When the aqueous species Ru(NH3)(H2O)5²⁺ (octahedrally coordinated, singlet spin state) is calculated with B3LYP-D4/C-PCM with 12 explicit outer waters, the average Ru–NH3 bond length is 2.101 angstrom, the mean bond length ⟨Ru–Ow⟩ is 2.169 angstrom, the number of hydrogen bonds donated to outer-sphere water molecules is 11 and the number of hydrogen bonds donated to the solute by outer-shell water molecules is 4.